Cu1 Ni2 Ti3 [P-3m1, #164]
functional: MACE-MPA-0 (machine-learned potential)
formation enthalpy: -0.3 eV per atom